a free-standing (100) film of 6 cation layers cut from antipolar orthorhombic (Pbca) HfO2, indexed on a 10.0 × 5.2 × 5.0 Å cell, with 2 × (O replaced by 2 F) on each face per 26 Å² cell / r²SCAN on r²SCAN+rVV10 geometries (remark: not checked against measurements; the bare film is only metastable) / reaction energy relative to the bare film per O replaced by 2 F, consuming HF and releasing H2O (negative if favorable) -2.650 eV
a free-standing (001) film of 6 cation layers cut from polar orthorhombic (Pca21) ZrO2, polar axis c, with 1 × (O replaced by 2 F) on each face per 27 Å² cell, faces named by its polarization as cut / one-shot HSE06 on r²SCAN+rVV10 orbitals and geometries (remark: not checked against measurements; the film left that phase as it relaxed, and what it became depends on the search; rough, as the bare film leaves this phase) / reaction energy relative to the bare film per O replaced by 2 F, consuming HF and releasing H2O (negative if favorable) -2.625 eV
substrate-free Hf0.5Zr0.5O2 film with a thickness of 8 cation layers, cut parallel to the (101) plane of the polar Pca21 crystal, polar c axis, layer-by-layer Hf/Zr ordering, coverage of 3 H2O on each face with 1 H⁺ relocated from the positive to the negative face, both per 37 Å² / r²SCAN+rVV10 (remark: not checked against measurements; the bare film is only metastable) / cumulative H2O adsorption energy per cell on the initially bare film (negative if energetically favoured) -10.593 eV
a free-standing (0001) film of 6 cation layers cut from wurtzite (P63mc) AlN, 2×2 cell, with 2 × (OH⁻ added on the positive face and H⁺ added on the negative face) per 33 Å² cell / PBEsol on r²SCAN+rVV10 geometries (remark: not checked against measurements; unsure, as the film's gap is nearly or fully closed in r2SCAN+rVV10; includes the effect of the field from its faces' net charge; the bare film is only metastable) / H2O uptake energy of the bare film, normalised to the number of charge pairs placed on its faces (negative if favourable) -5.664 eV